* tantalum niobium nitride (TaNbN) [#8]: r²SCAN cell length a 5.299 Å, lattice constant b 9.181 Å, unit-cell parameter c 4.955 Å, D_calc 11.90 g/cc, average nearest-neighbor distance 2.152 Å, conventional-cell β 90.01 deg
* Si2GeO6 [#21]: LDA effective mass of electrons 0.54 m0